Simulation summary

r²SCAN+D4 predicts that a (100)-oriented surface of Ta (tantalum) [Im$\bar{3}$m, no. 229] has a workfunction of 3.8 eV. In the lab, it shows a work function of 4.1 eV (single crystal, (100) face, recommended from several methods). r²SCAN+rVV10 predicts that a β-sodium metavanadate(100) slab [Pnma, no. 62] has an IP of 6.8 eV. DFT-r2SCAN gives N$_{2}$WZn [P6$_{3}$/mmc, no. 194] a net spin moment of 0.0 μB per atom. DFT-r2SCAN gives C$_{16}$CaLu$_{7}$Nb$_{8}$ [P$\bar{1}$, no. 2] a ΔE$_{f}$ of -0.6 eV per atom. DFT-PBEsol predicts that Zr5Sn2C3 [R-3m] has a net spin moment of 0.0 μB per atom. DFT-PBEsol gives SbTeSe4 [P2/m] a calculated band gap of 0.0 eV. DFT-r2SCAN predicts that a double perovskite Ca$_{2}$NiO$_{6}$W(010) slab has a CO adsorption energy (ΔE$_{ads}$) at a cationic metal or metalloid center of -0.61 eV. DFT-r2SCAN gives CrGe$_{2}$Zr [Pbam, no. 55] a crystallographic density D$_{x}$ of 7.22 g cm⁻³, a formation energy with respect to competing phases of -13 meV/atom, an energy of cohesion of 4.72 eV per atom and a DOS(E$_{F}$) of 0.55 per eV per atom. the study of a defect (r²SCAN, against HSE06's band edges) gives W at the Si position (W$_\text{Si}$) in 4H-silicon carbide an E$_{f}$(defect) at E$_{F}$ = (E$_{V}$ + E$_{C}$)/2 for the most favorable chemical potentials of 4.12 eV and an E$_{form}$ (lowest-energy defect site, midgap E$_{F}$, growth conditions favouring the defect) of 4.12 eV. a calculation of effective masses (r²SCAN on HSE06's structure, without spin-orbit coupling) gives Zn4SeS3 [I-42m] a separation ΔE between the top valence band and the next lower band at the hole band edge of 0.00 eV. r²SCAN+rVV10 predicts that BaCa$_{2}$Pd [Cmcm, no. 63] has an average volume per atom of 35 Å³ per atom. DFT-r2SCAN gives an Ag$_{2}$Ga$_{2}$S$_{3}$Se(001) slab [C2, no. 5] a surface formation energy of 0.4 J m⁻². DFT-r2SCAN predicts that the (041) surface of Mg3RhIn [Cmcm] has a surface formation energy of 1.1 J m⁻². r²SCAN+U gives Ba$_{15}$Cu$_{8}$MnO$_{24}$ [P1, no. 1] a crystallographic density D$_{x}$ of 6.16 g cm⁻³ and a formation energy with respect to competing phases of 64 meV/atom. DFT-r2SCAN predicts that an OSnTi$_{3}$(131) slab [Cmcm, no. 63] has a surface formation energy of 1.4 J m⁻². DFT-r2SCAN gives B$_{4}$Rh$_{8}$Zn$_{5}$ [Cmmm, no. 65] an average volume per atom of 12 Å³ per atom. r²SCAN+rVV10 predicts that Cl$_{9}$NW$_{2}$ [P2$_{1}$/c, no. 14] has a G-modulus of 7 GPa and an E of 18 GPa. DFT-r2SCAN gives LaN$_{2}$Zr [R$\bar{3}$m, no. 166] a bulk modulus of 189 GPa. DFT-r2SCAN gives Ag$_{5}$BaIn [I$\bar{4}$m2, no. 119] a ΔE$_{f}$ of -0.2 eV per atom. DFT-HSE06 gives Sc2CuSe [P4/nmm] a calculated band gap of 0.0 eV. r²SCAN+rVV10 gives ilmenite-type zinc metatitanate a ΔE$_{f}$ of -2.7 eV per atom. In experiments on ZnTiO3 (R-3), the formation enthalpy is -309.1 kcal/mol (298 K). DFT-r2SCAN gives CrNi6Cu [P4/mmm] a ΔE$_{f}$ of 0.0 eV per atom. DFT-HSE06 predicts that AsCuSe [Pbcn, no. 60] has a calculated direct band gap of 0.63 eV. DFT-r2SCAN predicts that FeGaMn$_{4}$ [Cm, no. 8] has a G-modulus of 48 GPa and an E of 122 GPa.